Calculations on gaseous BCl2(OPh)⁺ (doublet, cation of: dichloro(phenoxy)borane) with ωB97X-D3(BJ) yield a zero-point energy correction of 2.784 eV.

Calculations on a substitutional nitrogen impurity (N_O) in amorphous InGaZnO₄ (original O-site coordination: Ga, Zn and In at 1.84, 1.96 and 2.19 Å, respectively) with HSE06 (relaxed in HSE06) (remark: a learned potential made the glass; not checked against measurements, and a related check on crystals missed; one site in one model; includes a lasting rearrangement of the glass) yield a reaction energy for filling the oxygen vacancy with ½N₂ (charge state 0 → -1, Fermi level at the CBM, negative if favorable) of 0.13 eV and a reaction energy for filling the oxygen vacancy with ½N₂ (charge state +2 → -1, Fermi level at the CBM, negative if favorable) of 0.71 eV.

Calculations on parallel-stacked bilayer WSe₂ in AbA BcB registry (anion sites in capitals, lowest plane first, at a biaxial strain of +4%) with rev-vdW-DF2 (remark: not checked against measurements; sensitive to the choice of valence shells) yield a distance from the top atomic plane of the lower layer to the bottom atomic plane of the upper layer of 3.116 angstrom.

Calculations on the aqueous reaction H2O + [BF2(OH)(OSiH3)]⁻ → [BF2(OH)2]⁻ + SiH3(OH) (undissociated molecules at 1 mol/L in pure water, no explicit solvent) with DLPNO-CCSD(T)/CBS//B3LYP-D4 plus ωB97M-V/SMD solvation (remark: checked against only a few measurements) yield a Δ_rG(25 °C) of 6.3 kJ/mol.

With transition-state theory on RPBE//r2SCAN+rVV10, we obtain for the reaction OMe* + H* → MeOH (ligand's removal by adsorbed hydrogen; following MeOH → OMe* + H*) on Ir(111) surface, no adsorbates or surface termination groups (slab model with a 1.02 nm² lateral cell) (remark: not checked against measurements) a decadic logarithm of the kinetic constant in 1/s from the starting configuration of the reaction path at 100 °C of 7.5, a decadic logarithm of the kinetic constant in 1/s from the starting configuration of the reaction path at 200 °C of 8.7, a decadic logarithm of the kinetic constant in 1/s from the starting configuration of the reaction path at 300 °C of 9.4 and a decadic logarithm of the kinetic constant in 1/s from the starting configuration of the reaction path at 400 °C of 9.9.

With RPBE//r2SCAN+rVV10, we obtain for the etch reaction HfO2(s) + 4 CH3COOH(g) → Hf(CH3COO)4(g) + 2 H2O(g) of HfO₂ (bulk) (P21/c) (remark: only r2SCAN+rVV10 has a lab check's verdict) an overall reaction energy per atom removed of -0.01 eV.

Calculations on dissociative ionization of gaseous CF₃CH₂CHF₂ into CF₃CH₂CHF + F⁺ + 2 e⁻ by electron impact (parent molecule: 1,1,1,3,3-pentafluoropropane) with PBE0-D3(BJ)//ωB97X-D3(BJ) yield a thermochemical onset at 0 K of 22.37 eV.

With optB88-vdW, we obtain for SiH2(NHtBu)2 adsorbed on bare C54-TiSi2(001) (coverage 0.64 × 10¹⁴ cm⁻², molecular state) (remark: not checked against measurements; the slab relaxes otherwise than in r2SCAN+rVV10; the thin slab distorts; the surface is metastable, as it has a lower form; at best metastable, as a reacted form is lower in r2SCAN+rVV10) an adsorbate binding energy E_b (more negative = stronger binding) of -1.69 eV.